HfSiC2 (#186)
functional: DFT (PBE)
mean electron mass: 0.52 m_e

PbZnSSe (R3m)
functional: GLLB-SC
mean electron mass: 0.32 m_e

KScSn2O6 (#38)
functional: DFT (PBE)
mean electron mass: 0.22 m_e

InGaSeTe, ultrathin sheet, biaxial in-plane strain ε = -1.2%
functional: DFT (PBEsol)
mean electron mass: 0.14 m_e

Ba2SrTi3O9 (Pm), -1.2% biaxial strain in the (001) plane
functional: r2SCAN+rVV10
mean electron mass: 0.65 m_e

Ca2TiGeO6 (P4/mmm)
functional: DFT (PBEsol)
remark: doubtful
mean electron mass: 0.56 m_e

MgCd2Zn3O6 (C222), +1% biaxial strain in the (010) plane, other dimensions held
functional: DFT (PBE)
mean electron mass: 0.12 m_e

Pb2ZrTiO6 (#38)
functional: r2SCAN meta-GGA
mean electron mass: 0.94 m_e

Al4AsP3 (P-43m)
functional: DFT (PBEsol)
mean electron mass: 0.29 m_e

MgZn7S8 (P3m1), +2% biaxial strain in the (0001) plane
functional: DFT (PBE)
mean electron mass: 0.18 m_e

YGa2AlN4 (#6)
functional: DFT-LDA
mean electron mass: 0.23 m_e

Ga3AlN4 (Pm), -3% biaxial strain in the (001) plane, other dimensions held
functional: RPBE
mean electron mass: 0.24 m_e

LaYSc2O6 (P-3m1)
functional: DFT (PBEsol)
mean electron mass: 0.94 m_e

NaLiNb2O6 (#146), +2.4% biaxial strain parallel to (0001)
functional: DFT (PBEsol)
remark: doubtful
mean electron mass: 1.32 m_e

GeBiSb3S7 (P3m1)
functional: rVV10
mean electron mass: 0.21 m_e

W4SeTe7 (P3m1), -3% uniaxial strain along [1-100]
functional: DFT-LDA
mean electron mass: 0.44 m_e

NaInTe2 (#140)
functional: DFT (PBEsol)
mean electron mass: 0.21 m_e

Mg6ZnSe7 (#166)
functional: DFT (PBEsol)
mean electron mass: 0.31 m_e

Mg2CdGe3O6 (#8)
functional: rSCAN
mean electron mass: 0.52 m_e

TiSn2S3Se3 (P3m1), +1.6% biaxial strain in the (0001) plane
functional: r2SCAN+rVV10
remark: doubtful
mean electron mass: 0.89 m_e

KScTi2O6 (#38)
functional: DFT (PBE)
mean electron mass: 5.15 m_e

Ga2PAs (#8)
functional: DFT (PBE)
mean electron mass: 0.05 m_e

Ga2AlBP4 (#25)
functional: DFT-LDA
mean electron mass: 0.35 m_e

MgZn2O3 (#44), at 20 GPa
functional: DFT (PBE)
mean electron mass: 0.26 m_e